Calculated properties

With rVV10, we obtain for orthorhombic lanthanum gallate (space group Imma) (remark: doubtful: it includes the strain energy of another functional's geometry) a formation energy from the elements of -2.86 eV per atom.
Calculations on tetragonal Hf-Ta-Fe compound Hf₅TaFe₄ (space group P4/mmm) with DFT (PBEsol) yield a formation energy from the elements of -0.24 eV per atom.
With PET-OMAD-S+D3(BJ) (machine-learned potential), we obtain for monoclinic Ga₂Te₃Se₂ (space group C2/m) a formation energy from the elements of -0.26 eV per atom.
With DFT (PBEsol), we obtain for Ba2SrMg3O6 (space group C2) a formation energy from the elements of -2.64 eV per atom.
Calculations on triclinic ordered PdSe₀.₅Te₀.₇₅S₀.₇₅ (space group P1) with r2SCAN+rVV10 (remark: doubtful: it includes the strain energy of another functional's geometry) yield a formation energy from the elements of -0.27 eV per atom.
Calculations on CoPt2Ni (space group Pmm2) with DFT-LDA (remark: doubtful: it includes the strain energy of another functional's geometry) yield a formation energy from the elements of 0.00 eV per atom.
Calculations on monoclinic yttrium aluminum sulfide Y₃Al₂S₆ (space group C2/m) with PET-MAD-S 1.6 (machine-learned potential) yield a formation energy from the elements of -1.72 eV per atom.
Calculations on monoclinic Cs₂BaCdHgS₄ (space group Cm) with DFT (PBEsol) yield a formation energy from the elements of -1.12 eV per atom.
Calculations on monoclinic pentavanadium octasulfide (space group C2/m) with r2SCAN meta-GGA yield a formation energy from the elements of -1.21 eV per atom.
With r2SCAN+rVV10, we obtain for orthorhombic nickel indium bismuth antimonide Ni₄In₆BiSb (space group Amm2) a formation energy from the elements of -0.11 eV per atom.
Calculations on tetragonal Ta-W-Mo compound TaWMo₂ (space group P4/mmm) with PET-MAD-S 1.6 (machine-learned potential) yield a formation energy from the elements of -0.12 eV per atom.
With r2SCAN meta-GGA, we obtain for orthorhombic zirconium titanium arsenide Zr₃Ti₄As₄ (space group Immm) a formation energy from the elements of -1.02 eV per atom.
Calculations on trigonal Co-Ni-Cu compound Co₄NiCu (space group P3m1) with HSE06 hybrid DFT (remark: doubtful: it includes the strain energy of another functional's geometry) yield a formation energy from the elements of 0.04 eV per atom.
Calculations on orthorhombic yttrium palladium germanide Y₂PdGe (space group Amm2) with HSE06 hybrid DFT (remark: doubtful: it includes the strain energy of another functional's geometry) yield a formation energy from the elements of -1.05 eV per atom.
With BEEF-vdW, we obtain for monoclinic scandium copper selenide ScCuSe₂ (space group C2/m) (remark: doubtful: it includes the strain energy of another functional's geometry) a formation energy from the elements of -1.10 eV per atom.
With mBEEF, we obtain for Hf4O5 (space group I4/m) (remark: doubtful: it includes the strain energy of another functional's geometry) a formation energy from the elements of -2.69 eV per atom.
Calculations on Zr2Mo2SiGe (space group P21/m) with DFT (PBEsol) yield a formation energy from the elements of -0.72 eV per atom.
Calculations on hexagonal ordered Hf₀.₅Ti₀.₅N (space group P6₃/mmc) with HSE06 hybrid DFT (remark: doubtful: it includes the strain energy of another functional's geometry) yield a formation energy from the elements of -1.77 eV per atom.
Calculations on AuCu2 (space group I4/mmm) with HSE06 hybrid DFT (remark: doubtful: it includes the strain energy of another functional's geometry) yield a formation energy from the elements of -0.04 eV per atom.
With PET-MAD-S 1.6 (machine-learned potential), we obtain for Cs2N3Br (space group P4/mbm) a formation energy from the elements of -0.88 eV per atom.
With DFT (PBEsol), we obtain for BaCa3Ru4O12 (space group Pm) a formation energy from the elements of -1.90 eV per atom.
Calculations on CsRbK2Ca4Sb4 (space group I4mm) with PET-OMat-S (machine-learned potential) yield a formation energy from the elements of -0.80 eV per atom.
With DFT-LDA, we obtain for monoclinic Cs₂Ga₂As₂O (space group C2/m) (remark: doubtful: it includes the strain energy of another functional's geometry) a formation energy from the elements of -0.92 eV per atom.
Calculations on CaCdV2O7 (space group C2) with r2SCAN+D3(BJ) yield a formation energy from the elements of -2.59 eV per atom.